DFT results

According to r2SCAN+rVV10, a C atom (in C5H10O2; bonded to 4 C) of reacted tBuCOOH (turned into C6H13O2 (with CH3 from the slab, on Si)) on α-cristobalite SiO₂(101) slab terminated by 2.4 Me3SiO and 2.4 OH groups per nm² of surface (coverage 0.61 per nm²) (remark: one of several forms of this termination; other products may be lower) has a length of the shortest carbon–carbon bond of 1.53 Å, a max. C-C bond distance of 1.56 Å and a z − z(top heavy atom of the adsorbate-free surface) of 1.2 Å.